First-principles data

With DFT-PBEsol, we obtain for the (010) face of MoCoGe₄ (#26) (16.1 Å film) a D(E) averaged from about 0.2 eV below to about 0.2 eV above E_F of 0.551 states/eV per atom. Calculations on Sn substituting for Mg (Sn_Mg) in MgYZn₄ (#191) (1 in 6) with DFT-PBEsol yield a D(E) averaged from about 0.4 eV below to about 0.4 eV above E_F of 0.421 states/eV per atom. Calculations on neutral Te on the In site (Te_In) (site 2 of 7) in In₇GaTe₃Se₅ (#156) (48-atom cell, from the pure elements) with r2SCAN+D3(BJ) yield a defect formation energy of 2.2 eV. Calculations on a 2D form of In₃Ga₃SSe₅ (#8) (1 layer) with r2SCAN+rVV10 (remark: doubtful) yield an E_vac − E_VBM of 6.1 eV.